formula	space group	system	functional	remark	result
amorphous SiO2 containing one OH for every six silicon atoms (simulated as Si36O75H6)	-	one CH4 molecule, at one cell's bottleneck, in a ring of 10 Si and 10 O atoms, centred 2.37 Å from the nearest atom of the undisturbed glass, closest contact H to O 2.02 Å	PBE0-D3(BJ) on r2SCAN+rVV10 geometries	not checked against measurements; the glass is a bond-switching model	permeation activation energy EP (maximum along the most favorable pathway through the glass, measured from the free gas) 0.79 eV; migration energy Em (deepest site to the peak of the lowest-barrier path across the glass) 1.16 eV
Langmuir–Hinshelwood reaction between NH3* and Br* giving NH2* and HBr* on Mo/N-terminated beta-Mo2N(001)	-	-	harmonic transition-state theory on rev-vdW-DF2	this method missed its lab check on barriers; the program warned about an electronic state	log10 of the forward reaction rate per site in s⁻¹ at unit coverages and 200 °C -8.1; log10 of the forward reaction rate per site in s⁻¹ at unit coverages and 300 °C -4.7; log10 of the forward reaction rate per site in s⁻¹ at unit coverages and 400 °C -2.2
Ta at the Σ3(111)[1-10] coherent twin boundary in fcc Cu	-	1.51 solute atoms per nm²	PBEsol	the same calculation in r2SCAN missed its lab check; the solute's site lies off the boundary plane	lowest segregation energy E_seg,min with respect to the most stable solute site in bulk Cu (negative if bound) 0.00 eV
Mo at the coincidence interface of Ru(0001) with Al-terminated α-Al2O3(0001)	-	one solute atom per 0.76 nm², matched at 3:1 surface cells, rotated by 30°, Al2O3 strained by -1.6% and -1.6%	r2SCAN	this method missed its lab check; an idealized interface, with no sites tried inside the Al2O3; the cell's two interfaces act on each other across the thin layer	solute-induced change in the work of separation per solute atom in the Rice-Wang model, solute on the Ru side after fracture (negative = embrittling) 0.03 eV; ΔW_sep per unit area, solute staying with the Ru slab on separation 0.01 J m-2
amorphous In-Ga oxide (In:Ga = 1:1)	-	O atom (bonded to 2 In and 1 Ga; 3.92 Å from the defect) at interstitial H (charge -1; as H on metal; nearest metals Ga at 1.6 Å, In at 1.9 Å, Ga at 2.7 Å, In at 2.9 Å and Ga at 3.0 Å)	LAK on r2SCAN geometries	such values missed their lab check; a learned potential made the glass; usually not the lowest form at this charge	NQCC C_Q for ¹⁷O 2.78 MHz
rocksalt MgO	-	(111) film clamped to the lattice of NbN, space group R-3m, pseudocubic axes a ≤ b ≤ c, single domain at 0 K and fixed strain	PBEsol	not checked against measurements; r2SCAN+rVV10 misses the rise in permittivity seen in real (Be,Mg)O films	lowest principal static dielectric constant 12.5; principal static dielectric constant ε2 (ε1 ≤ ε2 ≤ ε3) 13.0; max. principal static k-value 13.0
amorphous In-Ga-O with In:Ga = 3:1	-	Ga atom (neighbours O at 1.85, 1.85 and 1.89 Å; H at 1.65 Å; nearest metal In at 3.33 Å; 1.65 Å from the defect) at an O vacancy holding one H (charge -1; as H on metal; the missing O was bonded to 2 In and 1 Ga; nearest metals In at 2.0 Å, In at 2.0 Å, In at 3.4 Å, In at 3.4 Å and In at 3.5 Å)	r2SCAN	not checked against measurements; a learned potential made the glass; metals trap two of the electrons, and in HSE06 such forms are almost never as stable as charge +1; without the cell's charged background, about 0.2 eV higher per unit of positive charge; with the core hole its sign may differ	initial-state gallium 1s core-electron binding energy minus its mean value in the film without defects 0.18 eV; change in the atom's initial-state Ga 1s binding energy on introducing the defect 0.12 eV
wurtzite AlN	-	point defect C_N, charge +2, spin 1/2, about Cs symmetry, nucleus: Al with 3 N at 1.84 to 1.89 Å and 1 C at 2.30 Å, 2.3 Å from the atom with the most spin, mean of 2 alike	PBEsol on HSE06 geometries	this charge is never the stable one; the ground state is unsure	²⁷Al CQ 15.6 MHz; Voronoi spin population of the atom 0.050 electrons
tetragonal (P42/nmc) ZrO2 with Al on 6.25% of the cation sites, Sc on 6.25% of the cation sites and compensating vacancies on 3.12% of the O sites	-	stress-free, one quasi-random Zr28Al2Sc2O62 cell	r2SCAN+rVV10	the tetragonal cell is distorted, and is tetragonal only on average	average effective coordination number of O 3.2; mean bond length of oxygen atoms 2.115 Å
amorphous In-Ga-O with In:Ga = 1:5	-	O atom (bonded to 3 Ga; 2.90 Å from the defect) at interstitial H (charge -1; as H on metal; nearest metals Ga at 1.7 Å, Ga at 1.8 Å, Ga at 2.3 Å, Ga at 2.8 Å and In at 3.3 Å)	HSE06 on r2SCAN geometries	such values missed their lab check; a learned potential made the glass; usually not the lowest form at this charge	NQCC C_Q for ¹⁷O 4.88 MHz
2H-WSe2	P63/mmc	O on Se's site next to interstitial H, 2H polytype, at the measured lattice, charge +1, atom: O with 1 H at 0.97 Å and 3 W at 2.19 Å, part of the defect	r2SCAN ΔSCF	such values missed their lab check	O 1s core-level shift with respect to O_Se in the 0 charge state 2.93 eV; initial-state term of ΔEB(O 1s) (reference: O on the Se site, defect charge 0) 2.08 eV; core-hole screening contribution to the O 1s binding-energy shift with respect to substitutional O_Se with charge 0 0.85 eV
alpha-NbO2	I41/a	point defect H_O, on the 16f site with 3 Nb neighbours at a mean 2.04 Å, with the pure elements as reservoirs	HSE06	not checked against measurements	formation energy at the VBM for charge state 0 4.77 eV
the reaction Al(CH3CH(CH2)CH3)(Cp)* → Al(Cp)* + CH3CH(CH2)CH3* on Al-terminated θ-CuAl2(001)	-	-	harmonic transition-state theory on rev-vdW-DF2	this method missed its lab check on barriers; a bond is so stretched that an adsorbate may be little more than its pieces; the path may not begin at the reactant's pose	200 °C forward rate constant, log10(k/s⁻¹) 9.1; 300 °C forward rate constant, log10(k/s⁻¹) 9.9; 400 °C forward rate constant, log10(k/s⁻¹) 10.5
junction of 7 hcp Ti(0001) monolayers sandwiched between bcc W(110) electrodes	-	listed from the bottom up, matched at 15:14:15 surface cells, strained by up to 1.3%, close-packed rows parallel	RPBE	the same calculation in r2SCAN missed its lab check; an idealized interface	work of adhesion between the Ti and the upper W 4.54 J m-2
the gas-phase reaction SnH2(OH2) → SnH2 + H2O	-	-	a collision-limit estimate on CCSD(T)//PBE0-D3(BJ)	not checked against measurements	maximum possible log10 k∞ at 200 °C, k∞ in s⁻¹ 11.1; maximum possible log10 k∞ at 300 °C, k∞ in s⁻¹ 11.9; maximum possible log10 k∞ at 400 °C, k∞ in s⁻¹ 12.5
quartz (O2Si)	P3221	point defect Sc_Si, charge +1, spin 1, about C1 symmetry	DD-PBE0 on HSE06 geometries	a lower, rearranged state exists	net unpaired spin on all oxygen atoms combined 2.02 electrons; net unpaired spin on all scandium atoms combined -0.01 electrons; net unpaired spin on all silicon atoms combined -0.01 electrons
loss of one Cl atom from adsorbed TiCl2 to the surface, forming TiCl* and Cl*, on Si-terminated TiSi2 (C54) (111)	-	-	r2SCAN+rVV10//rev-vdW-DF2	this method puts whole depositions too far uphill	energy change of the surface reaction, each species adsorbed on its own 0.17 eV
reaction Rh(CH2CHCH2)3* + H* → Rh(CH2CHCH2)2* + CH3CHCH2* on the Rh(211) surface	-	-	harmonic transition-state theory on rev-vdW-DF2	this method missed its lab check on barriers; the saddle is only one stage's, and another may be higher; DFT didn't follow the whole path	log10 of the forward reaction rate per site in s⁻¹ at unit coverages and 200 °C 0.9; log10 of the forward reaction rate per site in s⁻¹ at unit coverages and 300 °C 2.9; log10 of the forward reaction rate per site in s⁻¹ at unit coverages and 400 °C 4.3; log10(k_rev/s⁻¹) at 300 °C, per site at unit coverages -3.9
Pt3Ta	Pmmn	r2SCAN structure, axes a < c < b	r2SCAN	-	ρ₀λ product along a (constant mean free path approximation) 12.9 ×10⁻¹⁶ Ω m²; ρ₀λ product along b (constant mean free path approximation) 12.8 ×10⁻¹⁶ Ω m²; product of bulk resistivity and electron mean free path for current along c, with constant mean free path 29.7 ×10⁻¹⁶ Ω m²; resistivity × mean free path (constant MFP, based on direction-averaged conductivity) 15.9 ×10⁻¹⁶ Ω m²
clean W(110) surface	-	reaction [CHO2]* + HfCp(NMe2)3 → NMe2* + [CHO2]Hf(C5H5)(NMe2)2* (HfCp(NMe2)3 = (cyclopentadienyl)tris(dimethylamido)hafnium) at a full inhibitor layer of HCOOH (bound by HCOOH → CHO2* + ½ H2; 7.4 per nm²), 1.48 nm² cell, gas at 10 Pa	transition-state theory on rev-vdW-DF2//r2SCAN+rVV10	not checked against measurements; from a constrained structure, not a true saddle; with estimated vibrations	log10[k(250 °C)/s⁻¹] for the adsorbed precursor state reacting -37.7
Au3In2	P-3m1	r2SCAN structure	HSE06 + Boltzmann transport with a constant mean free path	not checked against measurements; the lattice has imaginary phonons at 295 K in one or more functionals	transverse Lorentz-force magnetoresistance Δρ/ρ (mean over three axes, B × MFP = 100 T nm) 1.7 %; transverse Lorentz-force magnetoresistance Δρ/ρ (mean over three axes, B × MFP = 1000 T nm) 47 %; longitudinal Lorentz-force magnetoresistance Δρ/ρ0 (three-axis mean, B × mean free path = 100 T nm) 0.92 %; longitudinal Lorentz-force magnetoresistance Δρ/ρ0 (three-axis mean, B × mean free path = 1000 T nm) 20 %
bare Ru(0001)	-	reaction MoO2Cl2 → MoOCl2* + O* at a full inhibitor layer of bis(dimethylamino)dimethylsilane (bound by SiMe2(NMe2)2 → SiC6H17N2* + ½ H2; 1.9 per nm²), 1.57 nm² cell	r2SCAN+rVV10	not checked against measurements; the inhibitors move aside, over an unknown barrier; the top may be a constrained point on the way into the layer	apparent barrier (transition state vs. separated reactants) -0.92 eV; transition-state destabilization by the inhibitor (positive if raised), inhibited minus uninhibited surface at their respective best sites 2.14 eV
hydrogen interstitial defect in a-In-Zn-O, In/Zn = 2/1	-	168-atom sample no. 8, Fermi level at the conduction band minimum, against ½H2	HSE06	a learned potential made the glass; the activation energy is too high, to judge by measurements; corrected for the glass's own relaxation	sum of the lowest formation energy and the long-range migration barrier, charge +1 -0.23 eV
B1 LaTe	-	r2SCAN structure	HSE06	without dispersion, so weakly bound layers or chains may lie too far apart	ρ₀λ product (constant mean free path approximation) 13.8 ×10⁻¹⁶ Ω m²